Simulation summary

| Formula | Symmetry | System | Functional | Remark | Work function [eV] |
|---|---|---|---|---|---|
| Sc2ZrN2 | R-3m | (11-20) surface, 9.6 Å film | HSE06 hybrid DFT | - | 3.00 |
| (10-10)-oriented Ba2Pt4InSn surface | P-3m1, trigonal | 4.0 Å thin film | r2SCAN meta-GGA | - | 2.47 |
| (0001)-oriented ScAl2Si2 surface | P-3m1, trigonal | 12.3 Å thin film | DFT-LDA | - | 4.33 |
| (100)-oriented MgMnPd6 surface | I4mm, tetragonal | 9.7 Å thin film | v2-sregTM | - | 4.74 |
| Zr6PdIn | I4/mmm | (100) surface, 11.0 Å film | WC | - | 3.22 |
| Pd4Si | - | (101) film, approximately 9 Å thick, with Ag on the outermost Pd sites | DFT (PBEsol) | - | 4.52 |
| (001)-oriented Sr3Pt4Ge2 surface | C2/m, monoclinic | 8.5 Å thin film | r2SCAN+D3(BJ) | - | 3.61 |
| Sc2Al3Ge2 | - | (100) film, film thickness ~10 Å, plane indexed on the ordered lattice, Ga replacing the outermost Al atoms | DFT (PBEsol) | - | 4.07 |
| (100)-oriented Nb2Fe surface | I4/mcm, tetragonal | 6.0 Å thin film | PBEsol+SOC | - | 4.20 |
| (100)-oriented HfTaAu surface | P4/nmm, tetragonal | 8.6 Å thin film | r2SCAN+SOC | - | 3.82 |
| Nd2Fe2O3Se2 | I4/mmm | (100) surface, 3.9 Å film | PBEsol+SOC | - | 4.45 |
| (11-20)-oriented VCo2Si3 surface | R3m, rhombohedral | 5.6 Å thin film | HSE06 hybrid DFT | - | 4.64 |
| (100)-oriented SrRuP surface | P4/nmm, tetragonal | 6.0 Å thin film | DFT (PBEsol) | - | 3.29 |
| Y3PdAl3Si2 | - | (10-10) film, film thickness ~12 Å, plane indexed on the ordered lattice, Gd replacing the outermost Y atoms | r2SCAN meta-GGA | - | 2.74 |
| Sr2MgSn | Fm-3m | (110) surface, 14.2 Å film | DFT (PBEsol) | - | 3.12 |
| CaAgGe2 | - | (010) film, film thickness ~8 Å, plane indexed on the ordered lattice, Cd replacing the outermost Ag atoms | HISS | doubtful: the k-mesh, or the interpolation on it, may be too coarse | 4.01 |
| (010)-oriented Pt5Ni surface | Cmmm, orthorhombic | 5.8 Å thin film | DFT (PBEsol) | - | 5.73 |
| MnFe2Ni2 | P4/mmm | (110) surface, 3.5 Å film | DFT (PBEsol) | - | 4.61 |
| Sr2P | R-3m | (11-20) surface, 8.9 Å film | vdW-DF | - | 1.82 |
| Zr3TaS8 | R-3m, rhombohedral | sheet, number of layers: 2 | rVV10 | - | 5.45 |
| (11-20)-oriented Ba2PtNi surface | R3m, rhombohedral | 8.6 Å thin film | optPBE-vdW | - | 2.78 |
| (010)-oriented Ag2Al surface | P21/m, monoclinic | 8.9 Å thin film | r2SCAN meta-GGA | - | 4.20 |
| (11-20)-oriented SrRhZnIn surface | R3m, rhombohedral | 8.8 Å thin film | HSE06 hybrid DFT | - | 3.39 |
| Pd3Ag2S | P4132 | (001) surface, 3.6 Å film | r2SCAN meta-GGA | - | 4.50 |
| (001)-oriented Nb6Mo5Pt surface | Immm, orthorhombic | 6.8 Å thin film | DFT (PBEsol) | - | 4.79 |
| Sr3AgIn | - | (001) film, about 11 Å thick ({110} on the underlying tetragonal axes), with Tl for the outermost In | HSE06 hybrid DFT | - | 2.93 |
| (100)-oriented ScAlGe surface | Cmcm, orthorhombic | 7.9 Å thin film | r2SCAN meta-GGA | - | 3.85 |
| TaNb2Al9 | C2/m | (110) surface, 10.5 Å film | optB88-vdW | - | 3.83 |
| (001)-oriented In2AlSb3 surface | Pmmn, orthorhombic | 10.5 Å thin film | DFT (PBEsol) | - | 4.30 |
| (110)-oriented VTc surface | Pm-3m, cubic | 8.5 Å thin film | v2-sregTM | - | 4.84 |
| (001)-oriented Ti3Rh2Pt2 surface | C2/m, monoclinic | 12.6 Å thin film | HSE06 hybrid DFT | - | 4.39 |
| Hf5C4N | C2/m | (100) surface, 14.1 Å film | BEEF-vdW | - | 4.31 |